Computed values

free-standing (101) slab of polar orthorhombic (Pca21) HfO₂ with 8 cation layers, biaxially strained by -1.5%, bare surfaces, polar axis [001] by r2SCAN+rVV10 (remark: not checked against measurements; it may have no barrier to the lower form; only metastable) → effective coordination number (ECN) in cation layer 7, counting from the positively polarised face 6.2, effective coordination number (ECN) in cation layer 8, counting from the positively polarised face 5.0